Formula; System; Method; Remark; net spin magnetic moment per cell [μB]
tetragonal MnN; vanadium substituting for Mn, on 1 of 16 sublattice sites; DFT-r2SCAN; doubtful; 2.004